DFT results

Q: What does HSE06-D3(BJ) on r2SCAN+rVV10 geometries give for a bilayer of boron phosphide on MoSSe (Se-Mo-S from the bottom) in AbA Cb stacking (site letters run upward, cations lowercase and anions uppercase, layers constrained to equal in-plane lattice constants) (remark: not checked against measurements; sensitive to the layer spacing, which this method didn't relax)?
A: The ΔE relative to AbA Ba stacking is -35.41 meV per unit cell.